Computed values

rock-salt MgSe [Fm-3m], (001) surface, 8.2 Å film by LDA => E_surf 0.49 J/m^2
Ti2HfCN2 [Imm2] by r²SCAN => cell length a 3.101 Å, b 4.358 Å, c 9.327 Å
ordered Cs0.5Na1.5O(100) surface [C2/m], film 6.7 angstroms in thickness by LDA => conduction band minimum below the vacuum level 1.15 eV
Pb3ZrTi2O9 [P4mm], neutral O vacancy (site 2 of 6), 30-atom cell by LDA (remark: doubtful) => total spin moment per cell 0.125 μ_B, maximum local spin moment 0.090 μ_B